Computed values

Q: What does r²SCAN give for MnIrGa (space group Pnma)?
A: The V/N is 14.1 Å3/atom.

Task: estimate the r²SCAN result for ScMgSn (space group P6_3/mmc, no. 194).
Answer: absorptive part of the interband relative permittivity at 0.5 eV 44, absorptive part of the interband relative permittivity at 0.75 eV 38, absorptive part of the interband relative permittivity at 1 eV 27, absorptive part of the interband relative permittivity at 1.25 eV 27, absorptive part of the interband relative permittivity at 1.5 eV 23 and absorptive part of the interband relative permittivity at 2 eV 14

Task: estimate the r²SCAN result for Hf2CS MAX phase (space group P6_3/mmc, no. 194).
Answer: absorptive part of the interband relative permittivity at 0.5 eV 42, absorptive part of the interband relative permittivity at 0.75 eV 37, absorptive part of the interband relative permittivity at 1 eV 35, absorptive part of the interband relative permittivity at 1.25 eV 30, absorptive part of the interband relative permittivity at 1.5 eV 25 and absorptive part of the interband relative permittivity at 2 eV 11

Q: What does r²SCAN+rVV10 give for La5Te6 (space group C2/m)?
A: The elastic stiffness constant C46 is 18.0 GPa.

Task: estimate the r²SCAN result for Ba2AgZn3Al4 (space group P-4m2, no. 115).
Answer: n(Al 3p) per atom summed over filled states 2.9 and occupied Al 3p band center relative to the Fermi level -2.17 eV

Task: estimate the HSE result for CdNi2TeO6 (space group R3, no. 146).
Answer: largest unsigned sphere-projected magnetic moment among nickel sites 1.71 μB

Q: What does r²SCAN give for ScPd (space group Cmcm)?
A: The EFG V_zz (Sc) is -0.57 ×10²¹ V/m², the asymmetry parameter of the electric field gradient at Sc is 0.50, the magnitude of C_Q(Sc) is 3.04 MHz, the frequency of the uppermost Sc NQR line is 0.635 MHz, the EFG V_zz (Pd) is -7.62 ×10²¹ V/m² and the asymmetry parameter of the electric field gradient at Pd is 0.57.

Task: estimate the r²SCAN shifted to the HSE06 gap result for LaHf2F11 (space group Ibam, no. 72).
Answer: refractive index for 589 nm light polarised parallel to the a-axis 1.49, real part of the refractive index for E ∥ b at 589 nm 1.50 and n (E ∥ c, λ = 589 nm) 1.49

Q: What does r²SCAN give for Ac3NpO7 (space group Cmcm, no. 63)?
A: The saturation magnetisation μ_0M_s is 0.12 T.

Q: What does r²SCAN give for YCr2Si2 (space group I4/mmm, no. 139)?
A: The absorptive part of the interband relative permittivity at 0.5 eV is 8.8, the absorptive part of the interband relative permittivity at 0.75 eV is 27, the absorptive part of the interband relative permittivity at 1 eV is 24, the absorptive part of the interband relative permittivity at 1.25 eV is 16, the absorptive part of the interband relative permittivity at 1.5 eV is 12 and the absorptive part of the interband relative permittivity at 2 eV is 28.

Q: What does r²SCAN give for CeCm3N4 (space group Cmmm)?
A: The calculated E_g (with SOC) is 0.00 eV.

Task: estimate the r²SCAN result for La3RhAu (space group Cmcm, no. 63).
Answer: absorption cross section per unit volume of a small sphere in water from 400 to 700 nm 23 μm²/μm³ and absorption cross section per unit volume of a small sphere in water from 700 to 1350 nm 5.4 μm²/μm³

Task: estimate the r²SCAN result for LaNiRhSbP (space group P4/nmm).
Answer: shear modulus μ 58.7 GPa, Young's modulus (Y) 152 GPa, Poisson's ratio 0.30, D_calc 8.11 g cm⁻³, bulk modulus (K) 125 GPa and elastic anisotropy (universal index) 0.15

Q: What does r²SCAN give for SrCu5P3 (space group Cmcm)?
A: The reflectivity for light of wavelength 450 nm is 41 %, the reflectivity for light of wavelength 550 nm is 36 %, the reflectivity for light of wavelength 633 nm is 33 % and the reflectivity for light of wavelength 650 nm is 33 %.

Q: What does r²SCAN+rVV10 shifted to the HSE06 gap give for C13H12ClN3O3S (space group P-1, no. 2)?
A: The static refractive index n(0) is 1.80, the optical permittivity ε_opt is 3.23, the optical constant n at 589 nm is 1.85, the birefringence Δn at long wavelengths is 0.192, the birefringence at a wavelength of 589 nm is 0.215 and the Abbe number (ν_d) is 20.

Q: What does r²SCAN+U give for BaCu3Rh4O12 (space group Im-3, no. 204)?
A: The shortest Cu–O distance is 1.95 Å, the shortest Rh–O distance is 2.01 Å and the shortest Ba–O distance is 2.72 Å.